Calculated properties

We ran r²SCAN on Ca$_2$Ag$_5$Al$_5$ (space group Amm2, No. 38) and found that its states at the Fermi level is 0.27 per eV per atom.
We ran r²SCAN on MgCoIn2 (space group Imm2) and found that its states at the Fermi level is 0.46 per eV per atom.